DFT results

DFT (PBEsol) gives the (100) AsCr2Sb surface in #31 (5.5 Å film) a density of states within about 0.2 eV of the Fermi energy of 0.603 states/eV per atom, a spin polarization near the Fermi level of 47.68 % and a maximum local spin moment of 3.178 μ_B.
DFT (PBEsol) gives the (001) surface of rammelsbergite (NiAs2) in Pnnm (8.9 Å film) a density of states within about 0.2 eV of the Fermi energy of 0.489 states/eV per atom.
DFT-LDA predicts that a sheet of Ta2WS6 in Cm (1 layer) has a density of states within about 0.2 eV of the Fermi energy of 0.549 states/eV per atom.
DFT (PBEsol) gives the (100) TaV surface in #65 (8.0 Å film) a density of states within about 0.2 eV of the Fermi energy of 1.134 states/eV per atom.
DFT (PBE) gives the (11-20) CuNi surface in #187 (6.2 Å film) a density of states within about 0.2 eV of the Fermi energy of 1.047 states/eV per atom, a spin polarization near the Fermi level of -58.54 % and a maximum local spin moment of 0.636 μ_B.
DFT (PBEsol) predicts that the (11-20) Si2Sr surface in #166 (5.8 Å film) (remark: doubtful) has a density of states within about 0.2 eV of the Fermi energy of 0.075 states/eV per atom.
DFT (PBEsol) predicts that the (001) bcc Fe surface (4.2 Å film) has a density of states within about 0.2 eV of the Fermi energy of 1.146 states/eV per atom, a spin polarization near the Fermi level of -71.42 % and a maximum local spin moment of 3.140 μ_B.
WC gives the (100) Ge2Mo surface in #62 (9.5 Å film) a density of states within about 0.2 eV of the Fermi energy of 0.592 states/eV per atom.
DFT (PBEsol) predicts that the (11-20) hexagonal close-packed Al surface (21.5 Å film) has a density of states within about 0.2 eV of the Fermi energy of 0.455 states/eV per atom.
DFT (PBEsol) predicts that Cu5Pt in #65 has a density of states within about 0.2 eV of the Fermi energy of 0.320 states/eV per atom.
DFT (PBE) gives a sheet of NbO2 in P63/mmc (1 layer) a density of states within about 0.2 eV of the Fermi energy of 0.720 states/eV per atom.
DFT (PBE) predicts that HfSe4Zr in #166 has a density of states within about 0.2 eV of the Fermi energy of 0.327 states/eV per atom.